Calculated properties

Au3TaSe3S (space group R3m, No. 160); PET-OMat-S (machine-learned potential); energy of formation: -0.34 eV per atom
BaNi3Zn2 (space group P6/mmm, No. 191), point defect Ga_Zn, 8.33% Ga doping; GGA-PBEsol; density of states within about 0.4 eV of the Fermi level: 0.495 states/eV per atom
YCo4Sn2Ge4 (space group I-42m, No. 121), (001) slab, 12.5 Å thick film; LDA; density of states within about 0.2 eV of the Fermi level: 0.634 states/eV per atom
Y2CuSe (space group R-3m, No. 166), neutral point defect v_Cu, 28-atom supercell; HSE12s; density of states within about 0.4 eV of the Fermi level: 0.643 states/eV per atom
MnHfSb2 (space group P-3m1, No. 164), (10-10) slab, 10.3 Å thick film; HSE; density of states within about 0.2 eV of the Fermi level: 0.342 states/eV per atom; spin polarisation near the Fermi level: -3.01 %; largest spin moment on one atom: 4.271 μB
Mg8Pd2Sn3 (space group Cmmm, No. 65), (100) slab, 13.0 Å thick film; HSE (remark: doubtful: it includes the strain energy of another functional's geometry); surface energy: 0.54 J/m²
ordered Zr0.5Ti0.5Se2 (space group P2/m, No. 10), point defect Cl_Se (next to 1 Ti and 2 Zr), 1 out of 16; r²SCAN+D3(BJ); lattice constant a: 6.116 Å; lattice constant b: 3.655 Å; lattice constant c: 6.344 Å; mean distance from the doped site to its 3 nearest neighbours: 2.677 Å; change in volume per atom: -0.175 %
L12 Fe3Pt (space group Pm-3m, No. 221), point defect W_Pt, 1 out of 8; HSE; density of states within about 0.4 eV of the Fermi level: 0.401 states/eV per atom; spin polarisation near the Fermi level: -43.59 %; net spin moment of the cell: 74.34 μB; largest spin moment on one atom: 3.220 μB
InSbTe2 (space group R3m, No. 160), (11-20) slab, 4.3 Å thick film; WC (remark: doubtful: it includes the strain energy of another functional's geometry); surface energy: 0.30 J/m²
RuCu4Al5 (space group Cm, No. 8), neutral point defect v_Al (next to 5 Al, 4 Cu and 2 Ru), 30 atoms per supercell, pure elements as reference; PET-OMat-S (machine-learned potential); defect formation energy: 2.03 eV
Pb4Se3Te (space group P4/mmm); r²SCAN; volume: 30.9 Å³ per atom
Zn11CdS2Se10 (space group P1, No. 1), intermediate defect pair; r²SCAN+SOC (remark: doubtful: it includes the strain energy of another functional's geometry); interaction energy of the pair (negative for attraction): -0.108 eV